First-principles data

Within r²SCAN, Bi₆AmO₁₂ [R-3, #148] is found to have a first-neighbor distance r(Am–O) of 2.09 Å and a first-neighbor distance r(Bi–O) of 2.16 Å.
Within r²SCAN, Ag₂Sc₂NpS₆ [C2/m, #12] is found to have a first-neighbor distance r(Ag–S) of 2.52 Å, a first-neighbor distance r(Sc–S) of 2.59 Å and a first-neighbor distance r(Np–S) of 2.68 Å.
Zn11AlSn [C2/m] was studied in r²SCAN, where its shortest Zn–Zn distance equals 2.56 Å, its first-neighbor distance r(Zn–Al) equals 2.60 Å and its first-neighbor distance r(Zn–Sn) equals 3.14 Å.
Within r2SCAN+rVV10, Rb₂CeBiSe₄ [P2/m, #10] is found to have a first-neighbor distance r(Bi–Se) of 2.97 Å, a first-neighbor distance r(Ce–Se) of 2.99 Å and a first-neighbor distance r(Rb–Se) of 3.42 Å.
W₂TeSeS₂ [P3m1, #156] was studied in r2SCAN+rVV10, where its first-neighbor distance r(W–S) equals 2.43 Å, its first-neighbor distance r(W–Se) equals 2.53 Å and its first-neighbor distance r(W–Te) equals 2.69 Å.
Within r²SCAN, Mg5Au2In4 [Pbam] is found to have a first-neighbor distance r(Mg–Au) of 2.75 Å, a first-neighbor distance r(Au–In) of 2.86 Å and a first-neighbor distance r(Mg–In) of 3.07 Å.
Within r²SCAN, Y₄PtAsSe₂ [P2/m, #10] is found to have a first-neighbor distance r(Y–Pt) of 2.81 Å, a first-neighbor distance r(Y–As) of 2.86 Å and a first-neighbor distance r(Y–Se) of 2.94 Å.
Within r²SCAN, La₂RuAu₃Al₄ [P-4m2, #115] is found to have a first-neighbor distance r(Au–Al) of 2.54 Å, a first-neighbor distance r(Ru–Al) of 2.54 Å and a first-neighbor distance r(La–Au) of 3.33 Å.
Mn₅Sb₂ [Ibam, #72] was studied in r²SCAN, where its shortest Mn–Mn distance equals 2.73 Å and its first-neighbor distance r(Mn–Sb) equals 2.73 Å.
Within r2SCAN+rVV10, BaCuInSe3 [Cmcm] is found to have a first-neighbor distance r(Cu–Se) of 2.46 Å, a first-neighbor distance r(In–Se) of 2.78 Å and a first-neighbor distance r(Ba–Se) of 3.25 Å.
Cs2NaPCl6 [Fm-3m] was studied in r2SCAN+rVV10, where its first-neighbor distance r(P–Cl) equals 2.42 Å, its first-neighbor distance r(Na–Cl) equals 2.73 Å and its first-neighbor distance r(Cs–Cl) equals 3.65 Å.
Within r2SCAN+U, BaInNpBr₆ [P-31c, #163] is found to have a first-neighbor distance r(Np–Br) of 2.92 Å, a first-neighbor distance r(Ba–Br) of 3.23 Å and a first-neighbor distance r(In–Br) of 3.33 Å.
Within r²SCAN, SrNiZnGa [R3m, #160] is found to have a first-neighbor distance r(Ni–Ga) of 2.44 Å, a first-neighbor distance r(Ni–Zn) of 2.53 Å and a first-neighbor distance r(Sr–Ni) of 3.02 Å.
RbTlFeCl₄ [P-1, #2] was studied in r2SCAN+U+rVV10, where its first-neighbor distance r(Fe–Cl) equals 2.28 Å, its first-neighbor distance r(Tl–Cl) equals 3.16 Å and its first-neighbor distance r(Rb–Cl) equals 3.21 Å.
Within r²SCAN, Sc₆SbO₁₂ [R-3, #148] is found to have a first-neighbor distance r(Sb–O) of 1.98 Å and a first-neighbor distance r(Sc–O) of 2.05 Å.
ScHfCu [P4/nmm, #129] was studied in r²SCAN, where its first-neighbor distance r(Hf–Cu) equals 2.82 Å and its first-neighbor distance r(Sc–Cu) equals 2.82 Å.